Rb₄Al₃InBi₄H₄ (P3m1, no. 156)
functional: PBEsol
formation energy: -0.25 eV/atom

Hf₅ZrC₄N₂ (C2/m, no. 12)
functional: SevenNet-l3i5 (machine-learned potential)
formation energy: -1.30 eV/atom